{"formula": "glassy InGaZnO₄", "case": "O atom (bonded to 1 In and 2 Ga; to 2 Ga and 1 Zn without the defect; 2.51 Å from the defect) at an O vacancy (charge 0; the missing O was bonded to 1 In, 1 Ga and 1 Zn; nearest metals Zn at 1.7 Å, Ga at 1.7 Å, In at 2.5 Å, Ga at 2.6 Å and In at 2.9 Å)", "xc": "HSE06 on r2SCAN geometries", "remark": "such values missed their lab check; a learned potential made the glass; includes a lasting rearrangement of the glass", "¹⁷O quadrupolar coupling constant C_Q [MHz]": 5.01}
{"formula": "amorphous In-Ga oxide (In:Ga = 3:1)", "case": "O atom (bonded to 3 In; 2.54 Å from the defect) at interstitial H (charge +1; as a hydroxyl; nearest metals In at 2.6 Å, In at 2.7 Å, In at 2.8 Å, Ga at 2.9 Å and In at 3.5 Å)", "xc": "HSE06 on r2SCAN geometries", "remark": "such values missed their lab check; a learned potential made the glass", "¹⁷O quadrupolar coupling constant C_Q [MHz]": 5.84}
{"formula": "amorphous indium gallium zinc oxide with an atomic ratio of In:Ga:Zn = 1:3:2", "case": "O atom (bonded to 2 Ga and 1 Zn; 2.53 Å from the defect) at an O vacancy holding one H (charge -1; as H on metal; the missing O was bonded to 3 Ga; nearest metals Ga at 1.6 Å, Ga at 1.8 Å, Ga at 2.1 Å, Ga at 3.4 Å and Ga at 3.6 Å)", "xc": "r2SCAN", "remark": "such values missed their lab check; a learned potential made the glass; metals trap two of the electrons, and in HSE06 such forms are almost never as stable as charge +1", "¹⁷O quadrupolar coupling constant C_Q [MHz]": 6.22, "EFG tensor asymmetry": 0.41}
{"formula": "amorphous indium gallium oxide with an atomic In:Ga ratio of 2:1", "case": "O atom (bonded to 3 In; 2.70 Å from the defect) at interstitial H (charge -1; as H on metal; nearest metals In at 1.9 Å, In at 1.9 Å, In at 2.8 Å, In at 3.0 Å and In at 3.3 Å)", "xc": "HSE06 on r2SCAN geometries", "remark": "such values missed their lab check; a learned potential made the glass; usually not the lowest form at this charge; includes a lasting rearrangement of the glass", "¹⁷O quadrupolar coupling constant C_Q [MHz]": 5.98}
{"formula": "amorphous indium gallium zinc oxide with an atomic ratio of In:Ga:Zn = 1:1:2", "case": "O atom (of a hydroxyl; neighbours Zn at 2.06 Å (which has 5 O), Zn at 2.12 Å (5 O), In at 2.20 Å (5 O); H at 0.995 Å; 1.0 Å from the defect) at interstitial H (charge -1; as a hydroxyl; nearest metals In at 2.5 Å, In at 2.6 Å, Zn at 2.6 Å, Zn at 2.8 Å and In at 2.9 Å)", "xc": "LAK on r2SCAN geometries", "remark": "such values missed their lab check; a learned potential made the glass; metals trap two of the electrons, and in HSE06 such forms are almost never as stable as charge +1", "¹⁷O quadrupolar coupling constant C_Q [MHz]": -4.78, "EFG tensor asymmetry": 0.64}
{"formula": "amorphous indium gallium zinc oxide with an atomic ratio of In:Ga:Zn = 1:2:1", "case": "O atom (neighbours Ga at 1.84 Å (which has 5 O), Zn at 1.96 Å (4 O), In at 2.10 Å (5 O); 2.51 Å from the defect) at an O vacancy holding one H (charge -1; as H on metal; the missing O was bonded to 3 Ga; nearest metals In at 1.6 Å, Zn at 1.7 Å, In at 2.6 Å, Ga at 2.7 Å and Zn at 3.9 Å)", "xc": "HSE06 on r2SCAN geometries", "remark": "such values missed their lab check; a learned potential made the glass; metals trap two of the electrons, and in HSE06 such forms are almost never as stable as charge +1; the sign means little, as η is near 1", "¹⁷O quadrupolar coupling constant C_Q [MHz]": 2.93, "EFG tensor asymmetry": 0.93}
{"formula": "amorphous indium gallium zinc oxide with an atomic ratio of In:Ga:Zn = 1:1:4", "case": "O atom (neighbours Zn at 1.89 Å (which has 3 O), Zn at 2.05 Å (5 O), Zn at 2.06 Å (4 O), Zn at 2.15 Å (4 O); 2.86 Å from the defect) at an O vacancy (charge 0; the missing O was bonded to 4 Zn; nearest metals Zn at 1.7 Å, Zn at 1.8 Å, Zn at 2.0 Å, Zn at 2.1 Å and Zn at 2.8 Å)", "xc": "HSE06 on r2SCAN geometries", "remark": "such values missed their lab check; a learned potential made the glass", "¹⁷O quadrupolar coupling constant C_Q [MHz]": -3.31, "EFG tensor asymmetry": 0.85}
{"formula": "amorphous indium gallium zinc oxide with an atomic ratio of In:Ga:Zn = 2:3:1", "case": "O atom (bonded to 1 In and 3 Zn at 1.97 to 2.34 Å), quenched, defect-free, sample ID 2", "xc": "r2SCAN with semicore states", "remark": "such values missed their lab check; a learned potential made the glass", "¹⁷O quadrupolar coupling constant C_Q [MHz]": -3.00}
{"formula": "amorphous In-Zn oxide (In:Zn = 2:1)", "case": "O atom (bonded to 2 In and 2 Zn; 3.17 Å from the defect) at an O vacancy (charge +2; the missing O was bonded to 1 In and 3 Zn; nearest metals Zn at 2.0 Å, Zn at 2.0 Å, Zn at 2.3 Å, In at 2.7 Å and In at 3.3 Å)", "xc": "HSE06 on r2SCAN geometries", "remark": "such values missed their lab check; a learned potential made the glass", "¹⁷O quadrupolar coupling constant C_Q [MHz]": 3.30}
{"formula": "amorphous In-Ga oxide (In:Ga = 1:2)", "case": "O atom (bonded to 2 In and 1 Ga; 3.75 Å from the defect) at an O vacancy holding two H (charge +2; as one H on metal and a hydroxyl; the missing O was bonded to 1 In and 2 Ga; nearest metals Ga at 1.8 Å, In at 2.1 Å, Ga at 2.2 Å, In at 3.3 Å and Ga at 3.6 Å)", "xc": "HSE06 on r2SCAN geometries", "remark": "such values missed their lab check; a learned potential made the glass; the structure isn't a minimum in HSE06", "¹⁷O quadrupolar coupling constant C_Q [MHz]": 5.30}
{"formula": "amorphous indium gallium zinc oxide with an atomic ratio of In:Ga:Zn = 10:1:1", "case": "O atom (bonded to 4 In; 2.85 Å from the defect) at an O vacancy holding one H (charge -1; as H on metal; the missing O was bonded to 4 In; nearest metals In at 2.2 Å, In at 2.2 Å, In at 2.2 Å, In at 2.3 Å and In at 3.6 Å)", "xc": "LAK on r2SCAN geometries", "remark": "such values missed their lab check; a learned potential made the glass; it may ionize in a larger cell; metals trap two of the electrons, and in HSE06 such forms are almost never as stable as charge +1", "¹⁷O quadrupolar coupling constant C_Q [MHz]": 2.33}
{"formula": "glassy Ga₂O₃", "case": "O atom (bonded to 3 Ga; 2.48 Å from the defect) at an O vacancy holding two H (charge +2; as one H on metal and a hydroxyl; the missing O was bonded to 3 Ga; nearest metals Ga at 1.8 Å, Ga at 1.8 Å, Ga at 2.6 Å, Ga at 3.1 Å and Ga at 3.5 Å)", "xc": "HSE06 on r2SCAN geometries", "remark": "such values missed their lab check; a learned potential made the glass", "¹⁷O quadrupolar coupling constant C_Q [MHz]": 5.97}
{"formula": "amorphous In-Zn oxide (In:Zn = 1:5)", "case": "O atom (bonded to 1 In and 3 Zn; 3.87 Å from the defect) at interstitial H (charge +1; as a hydroxyl; nearest metals Zn at 2.4 Å, Zn at 2.5 Å, Zn at 2.6 Å, Zn at 2.6 Å and Zn at 2.7 Å)", "xc": "HSE06 on r2SCAN geometries", "remark": "such values missed their lab check; a learned potential made the glass; includes a lasting rearrangement of the glass", "¹⁷O quadrupolar coupling constant C_Q [MHz]": -1.49}
{"formula": "amorphous indium gallium zinc oxide with an atomic ratio of In:Ga:Zn = 3:1:2", "case": "O atom (bonded to 3 In and 1 Ga; 3.15 Å from the defect) at interstitial H (charge -1; as a hydroxyl; nearest metals Ga at 2.3 Å, In at 2.7 Å, In at 2.7 Å, Zn at 3.1 Å and In at 3.2 Å)", "xc": "r2SCAN", "remark": "such values missed their lab check; a learned potential made the glass; metals trap two of the electrons, and in HSE06 such forms are almost never as stable as charge +1; includes a lasting rearrangement of the glass", "¹⁷O quadrupolar coupling constant C_Q [MHz]": 3.67, "EFG tensor asymmetry": 0.38}